Calculated properties

Within HSE06@PBE, beta-quartz O<sub>2</sub>Si is found to have a theoretical electronic band gap of 7.46 eV. In the lab, O2Si (hexagonal, P3121) shows a band gap of 8.9 eV (direct).